formula  symmetry  case  method  remark  shortest Br–Si bond length, q = -1 [Å]  Br displacement from the ideal lattice site, charge state -1 [Å]
4H-silicon carbide  P6_3mc  Br incorporated on the C sublattice (BrC), 2b site, CN = 4 (Si), d_avg = 1.88 Å  HSE06  this charge state isn't settled  2.28  0.07